Task: estimate the r2SCAN+rVV10 result for LiInSe2 (space group P-4m2).
Answer: average volume per atom 25.7 A^3/atom

Q: What does r²SCAN give for MgPt3Al4 (space group R-3m)?
A: The average volume per atom is 16.8 A^3/atom.